Computed values

When an In atom (with a share of the trapped electrons; neighbours O at 2.10, 2.14 and 2.26 Å; nearest metal Zn at 2.76 Å; 4.51 Å from the defect) at an O vacancy holding one H (charge -1; as H on metal; the missing O was bonded to 2 Ga and 1 Zn; nearest metals Ga at 1.7 Å, Ga at 1.9 Å, Zn at 2.4 Å, Ga at 2.6 Å and Ga at 3.7 Å) in amorphous oxide with a metal composition of In:Ga:Zn = 2:1:1 is calculated with DFT-r2SCAN (remark: not checked against measurements; a learned potential made the glass; the structure isn't a minimum in HSE06; metals trap two of the electrons, and in HSE06 such forms are almost never as stable as charge +1; without the cell's charged background, about 0.2 eV higher per unit of positive charge; with the core hole its sign may differ), the In 1s binding energy shift in the initial-state approximation, relative to the In mean in the pristine film is 0.50 eV and the ΔEB(In 1s, initial state) with respect to the same site in the defect-free cell is 0.26 eV.